Cd6S3Se2Te [P-4m2] | DFT (LDA) | enthalpy of formation -0.6 eV per atom
Hf$_4$Se$_3$S$_5$ [#156] | rVV10 | enthalpy of formation -1.5 eV per atom
Cu$_2$ZnSiO$_4$ [#82] | DFT (r2SCAN) | enthalpy of formation -1.6 eV per atom
BaLaCu2As2 [P-3m1] | DFT (LDA) | enthalpy of formation -0.9 eV per atom
InGa$_3$PAs$_3$ [#25] | hybrid DFT (HSE06) | enthalpy of formation -0.4 eV per atom
Zr$_2$S$_3$Te [#31] | rVV10 | enthalpy of formation -1.5 eV per atom
NbWTe₄ [Cm, monoclinic] | DFT (r2SCAN) (remark: doubtful: it includes the strain energy of another functional's geometry) | enthalpy of formation -0.3 eV per atom
WCoGe [P63mc] | DFT (PBEsol) | enthalpy of formation 0.0 eV per atom
CuGa$_3$As$_2$Se$_2$ [#115] | DFT (r2SCAN) | enthalpy of formation -0.5 eV per atom
Cs$_2$SN$_2$ [#166] | DFT (PBEsol) | enthalpy of formation -0.6 eV per atom
Ba2Zn2O2SeTe [P3m1] | SevenNet-0 (machine-learned potential) | enthalpy of formation -1.7 eV per atom
Sn6CSi3 [R3m] | PET-OMAD-S (machine-learned potential) | enthalpy of formation 0.3 eV per atom
BaLaIr2Ge6 [Amm2] | DFT (PBEsol) | enthalpy of formation -0.7 eV per atom
BaGa2SeSTe2 [Ama2] | r2SCAN+D3(BJ)-ATM (remark: doubtful: it includes the strain energy of another functional's geometry) | enthalpy of formation -1.1 eV per atom
Mn2FeSi [F-43m] | DFT (LDA) (remark: not the ground state; doubtful: it includes the strain energy of another functional's geometry) | enthalpy of formation -0.2 eV per atom
Zr2InN [R-3m] | hybrid DFT (HSE06) | enthalpy of formation -1.2 eV per atom
RbC$_2$O$_2$ [#12] | DFT (LDA) (remark: doubtful: it relaxed to a cell whose proportions differ from the given one's by over 8%) | enthalpy of formation -1.2 eV per atom
intermetallic NiRh$_3$Al$_8$ [#221] | MS-B86bl | enthalpy of formation -0.6 eV per atom
Cd3BeSeTe3 [R3m] | r2SCAN+D3(BJ) | enthalpy of formation -0.5 eV per atom
Ba2N2Br [C2/c] | PET-OMat-S (machine-learned potential) | enthalpy of formation -1.2 eV per atom
Al4N2PAs [R3m] | MACE-MPA-0 (machine-learned potential) | enthalpy of formation -0.7 eV per atom
ReAgF6 [R-3] | DFT (LDA) (remark: doubtful: it includes the strain energy of another functional's geometry) | enthalpy of formation -1.9 eV per atom
potassium silver gold hydride (K$_2$AgAuH$_6$) [#139] | DFT (r2SCAN) | enthalpy of formation -0.2 eV per atom
magnesium cadmium zinc selenide (MgCd$_2$Zn$_3$Se$_6$) [#156] | DFT (PBEsol) | enthalpy of formation -0.7 eV per atom